Computed values

HSE06 on r2SCAN+rVV10 geometries gives a free-standing (010) film of 6 cation layers cut from polar orthorhombic (Pca21) Hf0.5Zr0.5O2 (polar axis c, Hf and Zr in alternate planes, with 1 × (O replaced by 2 F) on each face per 27 Å² cell) (remark: this method missed its lab check; the k-mesh can miss a band edge) an IE from the bulk valence band edge (two-face mean) of 9.75 eV.
r2SCAN+rVV10 predicts that an unsupported (010) nanosheet comprising 6 cationic layers of orthorhombic Pca21-ZrO2 (bulk P ∥ c, clean slab) (remark: the same calculation in HSE06 missed its lab check; the k-mesh can miss a band edge) has an IE from the bulk valence band edge (two-face mean) of 7.66 eV.
r2SCAN+rVV10 predicts that a freestanding (111)-oriented monoclinic HfO2 (P21/c) thin film with a thickness of 10 cation layers (unpassivated) (remark: not checked against measurements; the k-mesh can miss a band edge) has an average ionization potential of the two surfaces of 7.18 eV, an average electron affinity (EA) of the top and bottom surfaces of 2.79 eV and a calculated bandgap (counting any surface states) of 4.39 eV.
HSE06 on r2SCAN+rVV10 geometries predicts that a free-standing (112) film of 6 cation layers cut from anatase (I41/amd) TiO2 (in-plane lattice relaxed, with areas as cut, bare) (remark: not checked against measurements; the k-mesh can miss a band edge) has an average ionization potential of the two surfaces of 8.95 eV, an average electron affinity (EA) of the top and bottom surfaces of 5.12 eV and a calculated bandgap (counting any surface states) of 3.83 eV.
r2SCAN+rVV10 predicts that a free-standing (111) film of 2 cation layers cut from cubic (fluorite, Fm-3m) CeO2 (bare) (remark: the same calculation in HSE06 missed its lab check; the k-mesh can miss a band edge) has an IE from the bulk valence band edge (two-face mean) of 6.65 eV.